First-principles data

According to GGA-PBEsol, rhombohedral ordered In0.4Al0.6N in R3m, #160 (+2% biaxial strain parallel to (0001)) has a lowest optical phonon at the zone centre (negative if imaginary) of 62.80 cm⁻¹.